Calculated properties

α-cristobalite SiO2(101) with a single-silanol density of 4.9 nm⁻², band of the O-H stretch of OH bonded to Si (one mode per cell) at the reacting site before the step O-SiMe3* + SiH2(NEt2)2 → O-SiH2(NEt2)* + SiMe3(NEt2) (earlier: SiMe3(NMe2) binds at O-H and loses NMe2 as HNMe2), 1.6 nm² cell / rev-vdW-DF2 (remark: such values missed their lab check in r2SCAN+rVV10) / ω_harm 3653 cm^-1